First-principles data

Crystal & Symmetry & Case & Method & Formation enthalpy [eV] \\
\hline
Sn$_{2}$Au$_{2}$Sr$_{3}$ & C2/m, #12 & V$_{Sn}^{×}$, 28-atom cell, μ$_{i}$ = μ$_{i}$(pure element) & PBEsol & 1.45 \\